Simulation summary

1. [TeOF3(OH)]²⁻ anion in water, square pyramidal, singlet: B3LYP-D4/C-PCM with 12 explicit outer waters mean bond length from Te to F 2.230 Å, mean bond length from Te to oxo 1.867 Å, mean bond length from Te to hydroxide 2.005 Å, number of hydrogen bonds donated to the outer waters 1, number of hydrogen bonds accepted from the outer waters 8